Calculated properties

bare W(110), reaction [C4H7O]* + Mo(PhEt)2 → [C4H7O]Mo(PhEt)* + PhEt (Mo(PhEt)2 = bis(ethylbenzene)molybdenum) at a full inhibitor layer of butanal (bound by butanal → C4H7O* + ½ H2; 4.0 per nm²), 1.48 nm² cell by rev-vdW-DF2//r2SCAN+rVV10 (remark: not checked against measurements; the separated products may be too high) -> reaction energy (from the separated reactants to the separated products) 1.55 eV
tantalum replacing molybdenum at a (112)[1$\bar{1}$0] symmetrical tilt boundary in C11b MoSi$_2$, solute coverage 1.22 atoms/nm² by LAK + Landauer transport (remark: the same calculation in r2SCAN missed its lab check on pure metals' clean boundaries; may not be converged; sensitive to the cell, as the crystal has few channels) -> specific resistance added to the clean boundary's 8.5 fΩ m², specific resistance 24.9 fΩ m², mean electron reflection probability 74.3 %, Landauer conductance per area 0.02983 ×10¹⁵ S/m²
bare Ru(0001), reaction RuCp2 → C10H9Ru* + H* (by C-H scission; RuCp2 = bis(cyclopentadienyl)ruthenium) at a full inhibitor layer of trimethoxy(propyl)silane (bound by Si(nPr)(OMe)3 → SiC6H15O3* + ½ H2; 1.9 per nm²), less one molecule per cell,, 1.57 nm² cell by r2SCAN+rVV10 -> reacting C-H distance at the transition state 1.52 Å, reacting H-Ru distance at the transition state 1.66 Å, reacting C-Ru distance at the transition state 2.02 Å
gaseous Al(Me-amd), name: (N,N'-dimethylacetamidinato)aluminium by PBE0-D3(BJ)//ωB97X-D3(BJ) (remark: not checked against measurements; the ion is at best metastable) -> anion vertical detachment energy 0.48 eV
silicon, H$_{i}$-Fe$_{i}$ complex, charge +2, spin 3/2, about Cs symmetry, nucleus: Si with 1 H at 1.59 Å, 3 Si at 2.34 to 2.41 Å and 1 Fe at 2.47 Å, 2.47 Å from the atom with the most spin by PBEsol on HSE06 geometries (remark: rough, as it's sensitive to the k-mesh; the isotropic part lacks core polarization) -> isotropic ²⁹Si hyperfine coupling a -1.50 MHz, axial ²⁹Si hyperfine coupling b (A∥ = a + 2b) -2.37 MHz
Li2CdPb (Fm-3m), r2SCAN structure by r2SCAN+SOC + Boltzmann transport with a constant mean free path (remark: not checked against measurements) -> transverse orbital magnetoresistance Δρ/ρ (averaged over three axes, with field times mean free path at 100 T nm) 0.47 %, transverse orbital magnetoresistance Δρ/ρ (averaged over three axes, with field times mean free path at 1000 T nm) 22 %, longitudinal orbital magnetoresistance Δρ/ρ (averaged over three axes, with field times mean free path at 100 T nm) 0.12 %, longitudinal orbital magnetoresistance Δρ/ρ (averaged over three axes, with field times mean free path at 1000 T nm) 5.7 %
gaseous Me2C=CH2, name: isobutene by B2GP-PLYP-D3(BJ)//ωB97X-D3(BJ) -> vertical ionization energy 9.35 eV, adiabatic ionization energy 8.98 eV
gaseous trichlorooxovanadium (VOCl3), Cl atom (bonded to V; one of 3 alike), isolated molecule by HSE06 ΔSCF on r2SCAN+rVV10 geometries (remark: its lab check passed, but lacked some of these elements) -> core-level Cl 2p3/2 binding energy (from the vacuum level, calibrated to one measured line) 206.26 eV, core-level Cl 2p3/2 binding-energy shift (relative to Cl bonded to H in gaseous HCl) -1.13 eV
F substituting for O at the 180° domain wall on (010) in ferroelectric orthorhombic (Pca2_1) Hf$_{0.5}$Zr$_{0.5}$O$_2$, tetragonal distortion in phase across the boundary, polar layers not offset, cation planes alternating along the c axis, net charge +1, defect at nonpolar parent coordinates (0.25, 0.75, 0.25), O site of coordination number 3, 53 Å² of boundary per defect, boundary motion with O confined to its cation tetrahedron by LDA on r2SCAN+rVV10 geometries (remark: not checked against measurements) -> barrier for the same area of wall without the defect 0.080 eV
electron-impact fragmentation of SeF$_5$ gas into the cation SeF$_4$⁺ and the atomic anion F⁻ by CCSD(T)//ωB97X-D3(BJ) (remark: not checked against measurements) -> thermochemical threshold energy at 0 K 10.32 eV
Mo self-diffusion along the Σ5 (210)[001] symmetric tilt grain boundary in bcc Mo by r2SCAN (remark: this method missed its lab check) -> formation energy of the Mo vacancy 0.65 eV
substitutional Ag impurity at a lattice site 2.2 Å beneath the (110) surface of Ta by rev-vdW-DF2 (remark: this method missed its lab check on pure metals) -> substitution energy (Ag taken from solid Ag, Ta returned to solid Ta) 1.20 eV, segregation energy (from the like site 4.6 Å deep, negative if this site is favored) 0.54 eV